Crystal & Symmetry & Functional & Result & expt. \\
\hline
Ru$_3$LuC & Pm-3m, no. 221 & DFT (r2SCAN) & density 11.76 g/cm³; energy above competing phases -35 meV/atom; cohesive energy 6.45 eV/atom; states at Fermi level 0.46 per eV per atom & - \\
AlFe$_3$Li$_4$O$_8$ & R-3m, no. 166 & r2SCAN+U & energy of formation -2.19 eV/atom & - \\
AuCsS$_2$ & P2/c, no. 13 & DD-r2SCANH with spin-orbit coupling & calculated band gap 2.58 eV & - \\
KTl$_2$CO$_3$Cl & P6$_3$/mmc, no. 194 & r2SCAN+rVV10 & net moment 0.00 μB/atom & - \\
BiLiSe$_2$ & R-3m, no. 166 & r2SCAN+rVV10 & net moment 0.00 μB/atom & - \\
PbSe & P63/m & DFT-PBE & net moment 0.00 μB/atom & - \\
NiMnSe$_2$O$_6$ & P2$_1$/c, no. 14 & r2SCAN+U & volume 11.7 Å³/atom & - \\
AlBeKF$_6$ & C2, no. 5 & r2SCAN+rVV10 & net moment 0.00 μB/atom & - \\
MoVNaO$_6$ & Cm, no. 8 & r2SCAN+rVV10 & energy of formation -2.34 eV/atom & - \\
BiPdLa & P6$_3$mc, no. 186 & r2SCAN+rVV10 & shear modulus 31 GPa; Young's modulus 81 GPa & BiPdLa (half-Heusler, F-43m): Young's modulus 83 GPa (polycrystal, PEM) \\
Re$_2$Ta$_3$Hf$_9$ & P6$_3$/mmc, no. 194 & DFT-PBEsol & energy of formation -0.08 eV/atom & - \\
ZnO$_2$C$_2$N$_2$ & C2/m, no. 12 & r2SCAN+rVV10 & calculated band gap 4.18 eV & - \\